Simulation summary

Crystal	Case	Theory	Remark	ε(+2/+1) − E<sub>VBM</sub>, a-In<sub>2</sub>O<sub>3</sub> [eV]	ε(+1/0) − E<sub>VBM</sub>, a-In<sub>2</sub>O<sub>3</sub> [eV]
an O vacancy with 2 Al in place of 2 Hf beside it near the interface of amorphous HfO2 on amorphous In2O3	1.0 Å into the amorphous HfO2 from interface 1	r2SCAN	one site in one model; a metastable level in HSE06; the same calculation in HSE06 missed its lab check	0.43	0.36